DFT results

| formula | space group | functional | result |
|---|---|---|---|
| orthorhombic LaCu$_3$Ge | Cmcm | DFT-r2SCAN | EFG tensor eigenvalue V$_{zz}$ for La -2.84 ×10²¹ V/m²; η of the EFG at La 0.37; La NQCC (absolute value) 14.2 MHz; position of the highest-frequency peak in the lanthanum NQR spectrum 2.99 MHz; EFG tensor eigenvalue V$_{zz}$ for Ge -5.49 ×10²¹ V/m²; η of the EFG at Ge 0.83 |
| AuSc6Se5 | C2/m | DFT-r2SCAN | ε$_1$ at 633 nm -3.4; imaginary relative permittivity (2nk) at 633 nm 8.5 |
| orthorhombic LaPd$_2$Ga | Pnma | DFT-r2SCAN | La 5d partial density of states at the Fermi level per eV per La atom 0.53; La 4f partial density of states at the Fermi level per eV per La atom 0.073; Pd 4d partial density of states at the Fermi level per eV per Pd atom 0.17; Ga 4s partial density of states at the Fermi level per eV per Ga atom 0.050; Ga 4p partial density of states at the Fermi level per eV per Ga atom 0.62 |
| tetragonal Ba$_2$RhPtGe | P4/nmm | DFT-r2SCAN | electronic density of states N(E$_F$) with SO coupling 0.37 per eV per atom |
| tetragonal Pb$_5$Ga$_3$F$_{19}$ | I4cm | DFT-r2SCAN | Ga 4p orbital occupancy per atom 0.6; normalized first moment of the occupied Ga 4p projected density of states about the VBM -4.24 eV; F 2p orbital occupancy per atom 5.6; normalized first moment of the occupied F 2p projected density of states about the VBM -2.74 eV |
| monoclinic CsAlBP$_2$O$_8$(OH) | P2$_1$/c | DFT-HSE06 | theoretical VBM–CBM gap 7.20 eV |
| monoclinic CaTiF$_5$ | P2$_1$/c | r2SCAN+U | opposite-spin valence band edge below the VBM 4.36 eV; onset of opposite-spin states above the bottom of the conduction band 0.67 eV |
| monoclinic Mg$_2$VN$_3$ | C2/c | DFT-r2SCAN | formation enthalpy -1.14 eV/atom |
| Rb3NbS4 | Pnma | r2SCAN+rVV10 | 11 component of the elastic stiffness tensor in Voigt notation 37.7 GPa; 12 component of the elastic stiffness tensor in Voigt notation 16.0 GPa; 13 component of the elastic stiffness tensor in Voigt notation 11.2 GPa; 22 component of the elastic stiffness tensor in Voigt notation 27.5 GPa; 23 component of the elastic stiffness tensor in Voigt notation 14.2 GPa; 33 component of the elastic stiffness tensor in Voigt notation 32.3 GPa |
| monoclinic La$_6$PdAu$_2$ | P2$_1$/c | DFT-r2SCAN | La 5d orbital occupancy per atom 2.2; mean energy of the filled lanthanum 5d states measured from the Fermi level -1.44 eV; La 4f orbital occupancy per atom 0.1; mean energy of the filled lanthanum 4f states measured from the Fermi level -1.62 eV; Pd 4d orbital occupancy per atom 9.1; mean energy of the filled palladium 4d states measured from the Fermi level -3.95 eV |
| orthorhombic Sr$_2$YGaS$_5$ | Cmc2$_1$ | DFT-r2SCAN | EFG tensor eigenvalue V$_{zz}$ for Y -1.02 ×10²¹ V/m²; η of the EFG at Y 0.77; EFG tensor eigenvalue V$_{zz}$ for Ga -5.21 ×10²¹ V/m²; η of the EFG at Ga 0.51; Ga NQCC (absolute value) 21.5 MHz; position of the highest-frequency peak in the gallium NQR spectrum 11.2 MHz |
| C8H20Cl4CuN2O4 | P21/c | r2SCAN+rVV10 | J$_s$ 0.030 T |
| CaPtSn2 | P21/m | DFT-r2SCAN | ρλ along the worst axis 28.2 ×10⁻¹⁶ Ω m² |
| BaLaAuSe2S | Cmcm | r2SCAN+rVV10 | Ba 5p orbital occupancy per atom 6.0; normalized first moment of the occupied Ba 5p projected density of states about the VBM -12.75 eV; La 5d orbital occupancy per atom 1.9; La 4f orbital occupancy per atom 0.2; normalized first moment of the occupied La 4f projected density of states about the VBM -1.37 eV; Au 5d orbital occupancy per atom 9.7 |
| K2Mn3Cl8 | C2/m | r2SCAN+U+rVV10 | electron density-of-states effective mass 6.5 m0; effective density of states in the conduction band at room temperature 4.1e+20 cm⁻³; energy separation to the next conduction band of the same spin 0.02 eV; hole eff. mass 14 m0; valence-band density-of-states effective mass 8.5 m0; VB effective density of states at room temperature 6.2e+20 cm⁻³ |
| monoclinic Ca$_4$Ga$_2$Sn$_5$ | P2/m | DFT-r2SCAN | CIE 1976 lightness 86; a* value 0.00; CIELAB yellow-blue coordinate b* 2; metric chroma C*$_{ab}$ 2 |
| PrAu2Si2 | I4/mmm, No. 139 | DFT-r2SCAN | mean Bader effective charge Q$_B$ of Pr 1.62 e; mean Bader effective charge Q$_B$ of Au -0.88 e; mean Bader effective charge Q$_B$ of Si 0.07 e |
| tetragonal Sc$_2$MgMn | P4/mmm | DFT-r2SCAN | Sc 3d partial density of states at the Fermi level per eV per Sc atom 1.09; Mn 3d partial density of states at the Fermi level per eV per Mn atom 0.67 |
| orthorhombic Zr$_3$InN | Cmcm | DFT-r2SCAN | density of states at the Fermi energy 0.48 per eV per atom |
| LaY2Au2Zn2Si4 | Immm | DFT-r2SCAN | density of states at the Fermi energy 0.32 per eV per atom |
| tetragonal Ba$_4$SiAs$_4$ | P4$_2$/nmc | r2SCAN+rVV10 | K$_0$ 41 GPa |
| monoclinic K$_2$PbNpS$_4$ | P2/m | r2SCAN+rVV10 shifted to the HSE06 gap | zero-frequency electronic refractive index 2.37; electronic dielectric constant 5.59; refractive index at 589 nm 2.61; long-wavelength birefringence 0.266; birefringence value (Δn) at λ = 589 nm 0.441; absorption threshold for vertical transitions at α = 1 μm⁻¹ 1.99 eV |
| MnFe2Cl8 | C2/m | r2SCAN+U+rVV10 | net magnetization 0.00 μB per atom |
| orthorhombic Cr$_2$Se$_2$IBr | Pmm2 | r2SCAN+rVV10 | hole effective mass along b 0.099 m0; a-axis hole effective mass 2.7 m0; effective mass of holes in the c direction 4.3 m0 |
| monoclinic Bi$_2$ZnSnO$_6$ | P2$_1$/c | DFT-r2SCAN | theoretical direct band gap with SOC 2.95 eV |
| tetragonal La$_2$Au$_4$Zn$_3$Al | P-4m2 | DFT-r2SCAN | optical reflectivity R at 450 nm 60 %; optical reflectivity R at 550 nm 59 %; optical reflectivity R at 633 nm 65 %; optical reflectivity R at 650 nm 66 % |
| rhombohedral Sc$_4$Pd$_2$InGa | R-3m | DFT-r2SCAN | Sc 3d partial density of states at the Fermi level per eV per Sc atom 0.69; Pd 4d partial density of states at the Fermi level per eV per Pd atom 0.35; In 5s partial density of states at the Fermi level per eV per In atom 0.026; In 5p partial density of states at the Fermi level per eV per In atom 0.57; Ga 4s partial density of states at the Fermi level per eV per Ga atom 0.015; Ga 4p partial density of states at the Fermi level per eV per Ga atom 0.58 |
| tetragonal RhPt$_2$Cu$_5$ | I4/mmm | DFT-r2SCAN | ρλ along the worst axis 8.17 ×10⁻¹⁶ Ω m² |
| Ba2Pt4InGe3 | P-4m2 | DFT-r2SCAN | interband ε$_2$ at 0.5 eV 73; interband ε$_2$ at 0.75 eV 47; interband ε$_2$ at 1 eV 33; interband ε$_2$ at 1.25 eV 26; interband ε$_2$ at 1.5 eV 21; interband ε$_2$ at 2 eV 17 |
| orthorhombic PaNH$_2$ | Pmmn | DFT-r2SCAN | ⟨V$_{Bader}$⟩(Pa) 16.3 Å^3; ⟨V$_{Bader}$⟩(N) 12.2 Å^3; ⟨V$_{Bader}$⟩(H) 6.2 Å^3 |
| Sc4Ru2Zn | R-3m | DFT-r2SCAN | nearest-neighbour Sc–Ru distance 2.70 Å; nearest-neighbour Sc–Zn distance 2.83 Å |
| monoclinic K$_2$NHS$_2$O$_6$ | C2/c | DFT-r2SCAN | EFG tensor eigenvalue V$_{zz}$ for S 4.87 ×10²¹ V/m²; η of the EFG at S 0.18; S NQCC (absolute value) 8.18 MHz; position of the highest-frequency peak in the sulfur NQR spectrum 4.11 MHz |